Calculated properties

Calculations on hexagonal SrGaPO [P6₃mc] with DFT (r2SCAN) yield a vibrational contribution to the free energy at 50 K of 46 meV atom⁻¹, a vibrational contribution to the free energy at 100 K of 43 meV atom⁻¹, a vibrational contribution to the free energy at 200 K of 29 meV atom⁻¹, a vibrational contribution to the free energy at 298 K of 6 meV atom⁻¹, a vibrational contribution to the free energy at 600 K of -106 meV atom⁻¹ and a vibrational contribution to the free energy at 1000 K of -312 meV atom⁻¹.
With DFT (r2SCAN), we obtain for Cu2ZrTe2S [C2/m] a vibrational contribution to the free energy at 50 K of 28 meV atom⁻¹, a vibrational contribution to the free energy at 100 K of 23 meV atom⁻¹, a vibrational contribution to the free energy at 200 K of 1 meV atom⁻¹, a vibrational contribution to the free energy at 298 K of -32 meV atom⁻¹, a vibrational contribution to the free energy at 600 K of -175 meV atom⁻¹ and a vibrational contribution to the free energy at 1000 K of -426 meV atom⁻¹.
With r²SCAN+rVV10, we obtain for Cd2ZnSe3 [Imm2] a vibrational contribution to the free energy at 50 K of 23 meV atom⁻¹, a vibrational contribution to the free energy at 100 K of 17 meV atom⁻¹, a vibrational contribution to the free energy at 200 K of -9 meV atom⁻¹, a vibrational contribution to the free energy at 298 K of -45 meV atom⁻¹, a vibrational contribution to the free energy at 600 K of -202 meV atom⁻¹ and a vibrational contribution to the free energy at 1000 K of -470 meV atom⁻¹.
Calculations on hexagonal YAlCO [P6₃mc] with DFT (r2SCAN) yield a vibrational contribution to the free energy at 50 K of 70 meV atom⁻¹, a vibrational contribution to the free energy at 100 K of 69 meV atom⁻¹, a vibrational contribution to the free energy at 200 K of 62 meV atom⁻¹, a vibrational contribution to the free energy at 298 K of 48 meV atom⁻¹, a vibrational contribution to the free energy at 600 K of -30 meV atom⁻¹ and a vibrational contribution to the free energy at 1000 K of -188 meV atom⁻¹.
Calculations on monoclinic C₆H₆N₂O₈U [Pc] with r²SCAN+rVV10 yield a vibrational contribution to the free energy at 50 K of 167 meV atom⁻¹, a vibrational contribution to the free energy at 100 K of 165 meV atom⁻¹, a vibrational contribution to the free energy at 200 K of 158 meV atom⁻¹, a vibrational contribution to the free energy at 298 K of 147 meV atom⁻¹, a vibrational contribution to the free energy at 600 K of 88 meV atom⁻¹ and a vibrational contribution to the free energy at 1000 K of -33 meV atom⁻¹.
With DFT (r2SCAN), we obtain for monoclinic Sr₂Ir(OH)₈ [P2₁/c] a vibrational contribution to the free energy at 50 K of 167 meV atom⁻¹, a vibrational contribution to the free energy at 100 K of 165 meV atom⁻¹, a vibrational contribution to the free energy at 200 K of 158 meV atom⁻¹, a vibrational contribution to the free energy at 298 K of 145 meV atom⁻¹, a vibrational contribution to the free energy at 600 K of 78 meV atom⁻¹ and a vibrational contribution to the free energy at 1000 K of -55 meV atom⁻¹.
With r²SCAN+rVV10, we obtain for Cs2PdSb2 [Cmcm] a vibrational contribution to the free energy at 50 K of 12 meV atom⁻¹, a vibrational contribution to the free energy at 100 K of 1 meV atom⁻¹, a vibrational contribution to the free energy at 200 K of -36 meV atom⁻¹, a vibrational contribution to the free energy at 298 K of -86 meV atom⁻¹, a vibrational contribution to the free energy at 600 K of -282 meV atom⁻¹ and a vibrational contribution to the free energy at 1000 K of -602 meV atom⁻¹.
With DFT (r2SCAN), we obtain for MnP-type molybdenum monoarsenide [Pnma] a vibrational contribution to the free energy at 50 K of 36 meV atom⁻¹, a vibrational contribution to the free energy at 100 K of 33 meV atom⁻¹, a vibrational contribution to the free energy at 200 K of 18 meV atom⁻¹, a vibrational contribution to the free energy at 298 K of -8 meV atom⁻¹, a vibrational contribution to the free energy at 600 K of -128 meV atom⁻¹ and a vibrational contribution to the free energy at 1000 K of -348 meV atom⁻¹.
With DFT (r2SCAN), we obtain for NaMnP [P4/nmm] a vibrational contribution to the free energy at 50 K of 36 meV atom⁻¹, a vibrational contribution to the free energy at 100 K of 33 meV atom⁻¹, a vibrational contribution to the free energy at 200 K of 18 meV atom⁻¹, a vibrational contribution to the free energy at 298 K of -7 meV atom⁻¹, a vibrational contribution to the free energy at 600 K of -128 meV atom⁻¹ and a vibrational contribution to the free energy at 1000 K of -348 meV atom⁻¹.
With r²SCAN+rVV10, we obtain for monoclinic Ag₂ZnSnTe₃S [Cm] a vibrational contribution to the free energy at 50 K of 21 meV atom⁻¹, a vibrational contribution to the free energy at 100 K of 13 meV atom⁻¹, a vibrational contribution to the free energy at 200 K of -16 meV atom⁻¹, a vibrational contribution to the free energy at 298 K of -57 meV atom⁻¹, a vibrational contribution to the free energy at 600 K of -225 meV atom⁻¹ and a vibrational contribution to the free energy at 1000 K of -508 meV atom⁻¹.
With DFT (r2SCAN), we obtain for KLi6BiO6 [R-3m] a vibrational contribution to the free energy at 50 K of 71 meV atom⁻¹, a vibrational contribution to the free energy at 100 K of 70 meV atom⁻¹, a vibrational contribution to the free energy at 200 K of 63 meV atom⁻¹, a vibrational contribution to the free energy at 298 K of 49 meV atom⁻¹, a vibrational contribution to the free energy at 600 K of -28 meV atom⁻¹ and a vibrational contribution to the free energy at 1000 K of -185 meV atom⁻¹.
Calculations on MgZn2-type SmRu₂ with DFT (r2SCAN) yield a vibrational contribution to the free energy at 50 K of 23 meV atom⁻¹, a vibrational contribution to the free energy at 100 K of 17 meV atom⁻¹, a vibrational contribution to the free energy at 200 K of -7 meV atom⁻¹, a vibrational contribution to the free energy at 298 K of -43 meV atom⁻¹, a vibrational contribution to the free energy at 600 K of -197 meV atom⁻¹ and a vibrational contribution to the free energy at 1000 K of -461 meV atom⁻¹.